Simulation summary

* an interstitial N2 molecule in amorphous InGaZnO4 (cooled at 270 K/ps), at a site beside a void where it rests at charge 0 as an N2 molecule, with N bonded to no metal, and N bonded to no metal, Fermi level at the conduction band minimum, against N2 gas: DD-PBE0 (remark: a learned potential made the glass; not checked against measurements; without dispersion; one site in one model) formation energy (charge 0) 1.10 eV